First-principles data

1. low-density amorphous InGaZnO4 (5.24 g/cm³), O atom (bonded to 2 In and 1 Zn at 1.99 to 2.05 Å), defect-free, melt-quenched sample 1: LAK on r²SCAN geometries (remark: such values missed their lab check; a learned potential made the glass) quadrupole coupling C_Q of ¹⁷O 4.39 MHz